Simulation summary

compound & case & theory & O-H bond length of the most positive H [Å] & zero-point energy [kJ/mol] & coordination number of Zr \\
\hline
[Zr(NO$_3$)(OH)(H$_2$O)$_5$]²⁺ complex in water & dodecahedral, singlet, ligand bound by 2 O; ligand, in any protonation state: nitrate & B3LYP-D4/C-PCM with no outer waters & 0.973 & 403.5 & 8 \\